First-principles data

At the RPBE level, a NiMgP(210) slab (Pnma) shows a DFT-RPBE H<sub>2</sub>O dissociation barrier starting from the gas-phase molecule of 0.05 eV, a DFT-RPBE H<sub>2</sub>O dissociation barrier relative to the adsorbed molecule of 0.66 eV, a RPBE transition-state energy for H<sub>2</sub>O dissociation of 0.05 eV, an adsorption energy of intact H<sub>2</sub>O (RPBE) of -0.61 eV and a final-state energy E<sub>FS</sub> for H<sub>2</sub>O dissociation (adjacent fragments, RPBE) of -0.61 eV.